Computed values

r2SCAN-L run on tetragonal Ba3ZrTa2O9 (P4/mmm), Zr_i (q = 0), 30 atoms/cell finished: DOS near EF (about ±0.4 eV) = 0.260 states/eV per atom
rVV10 run on rhombohedral TaTe2 (R3m) finished: formation energy per atom = -0.2 eV per atom
HSE run on orthorhombic W3TaMo2Al2 (Pmm2) finished: cell volume per atom = 15 Å^3/atom
optB88-vdW run on monoclinic NiB2O4 (C2/c), Br_O (site 1 of 2), Br doping level: 3.12% (remark: not the ground state) finished: total spin magnetic moment of the cell = 15 μB, highest spin moment of any atom = 1.606 μB